With r2SCAN with half a core hole, we obtain for an O atom (neighbours Zn at 1.90 Å (which has 3 O), Zn at 2.01 Å (4 O), Zn at 2.02 Å (4 O), Zn at 2.04 Å (4 O); 2.41 Å from the defect) at an O vacancy (charge +2; the missing O was bonded to 4 Zn; nearest metals Zn at 1.9 Å, Zn at 2.1 Å, Zn at 2.4 Å, Zn at 2.9 Å and Zn at 2.9 Å) in amorphous ternary oxide containing indium and zinc in a mole ratio of 1 to 3 (1 eV broadening, energies calibrated against the measured ZnO peak) (remark: such values missed their lab check; a learned potential made the glass) an O K-edge XANES onset energy at σ = 0.25 Mb of 531.80 eV, an O K-edge absorption centroid position in the 528–548 eV window of 538.85 eV, an O K-edge XAS peak position (1st of 4 peaks) of 535.4 eV, an O K-edge NEXAFS peak energy (2nd peak out of 4) of 539.4 eV, an O K-edge photoabsorption peak location (no. 3 of 4) of 542.2 eV and an O K-edge XAS peak position (4th of 4 peaks) of 546.5 eV.